When NbSnPtS6 (space group P3m1, No. 156) (at 2 GPa) is calculated with LAK, the DOS near E_F (about ±0.2 eV) is 0.257 states/eV per atom.